KZrSe2F (P21/m) was studied in HSE, where its theoretical smallest valence-to-conduction band separation at the same k-point equals 1.94 eV and its theoretical band gap with SOC equals 1.88 eV.

BaMn2AsP (I4mm) was studied in HSE, where its theoretical smallest valence-to-conduction band separation at the same k-point equals 1.19 eV.

monoclinic strontium molybdate(IV) (C2/m) was studied in HSE, where its theoretical smallest valence-to-conduction band separation at the same k-point equals 1.10 eV.

Within HSE, LaAgTa2O7 (I-4m2) is found to have a theoretical smallest valence-to-conduction band separation at the same k-point of 2.99 eV, a theoretical band gap with SOC of 2.81 eV and a theoretical minimum direct band gap with spin-orbit coupling of 2.81 eV.